According to r²SCAN on HSE06 geometries, the vanadium interstitial in Ge (at the measured lattice, charge +1, spin 2, about Td symmetry, nucleus: Ge with 4 Ge at 2.43 to 2.51 Å and 1 V at 2.57 Å, 2.57 Å from the atom with the most spin, mean of 4 alike) (remark: a mean over unlike nuclei or directions; the isotropic part lacks core polarization) has an isotropic ⁷³Ge hyperfine coupling a of 3.70 MHz and an axial ⁷³Ge hyperfine coupling b (A∥ = a + 2b) of 0.19 MHz.